Cs₃Ca₂PbI₉ (No. 164); r²SCAN+rVV10; computed lowest direct bandgap including spin-orbit interaction 2.78 eV